formula	symmetry	system	method	remark	result
β-ThNa2F6	-	neutral Na vacancy (V_Na), 27-atom cell	TASK	-	total spin magnetic moment of the cell 1.002 μB; maximum atom-resolved spin moment 0.098 μB
InGaAs2	Cmmm	-	DFT-PBEsol	-	cell volume per atom 26.7 A^3/atom
Cu6Y2Ca	P6/mmm	(10-10) surface plane, 6.3 Å film	AM05	doubtful: it includes the strain energy of another functional's geometry	surface energy γ 1.67 J m⁻²
SnCdNa2Cl6	R3	neutral native Cl interstitial (Cl_i), 40-atom cell	DFT-r2SCAN	-	calculated widest gap in the density of states around E_F 2.819 eV; calculated gap between the highest occupied and lowest unoccupied levels 0.000 eV
CoGe	Pnma	(100) surface, 13.4 Å film	DFT-r2SCAN	-	DOS spin polarization near E_F -35.08 %; maximum atom-resolved spin moment 1.671 μB
Sc2CS	P6_3/mmc	(11-20) surface plane, 6.8 Å film	DFT-r2SCAN	-	ionisation energy 4.22 eV
Sc2SrO4	Cmcm	neutral Sc vacancy (V_Sc), 42-atom cell	DFT-r2SCAN	-	total spin magnetic moment of the cell 3 μB; maximum atom-resolved spin moment 0.804 μB
TiNiCu4Al2	Pmmm	neutral Ni-on-Ti antisite, 32-atom cell	DFT-r2SCAN	-	electronic DOS in a window of about ±0.4 eV centered on the Fermi energy 0.509 states/eV per atom